DFT results

compound	symmetry	case	method	remark	result
intermetallic AuAg₈	I4/mmm, #139	(100) slab, d_slab = 4.3 Å	GAM	doubtful: it includes the strain energy of another functional's geometry	surface energy per unit area 0.70 J/m²
ZrNiGe (zirconium nickel germanide)	P6₃mc, #186	-	r2SCAN+rVV10	-	formation energy -0.85 eV per atom
ScIn₂AlN₄ (scandium indium aluminum nitride)	R3m, #160	(11-20) slab, d_slab = 7.9 Å	WC	doubtful: it includes the strain energy of another functional's geometry	surface energy per unit area 2.12 J/m²
Nb₃Al₂C (niobium aluminum carbide)	P4₁32, #213	Cr-for-Nb substitution (CrNb), substitution level 1/24	r2SCAN+rVV10	doubtful: it includes the strain energy of another functional's geometry	energy of substitution 1.30 eV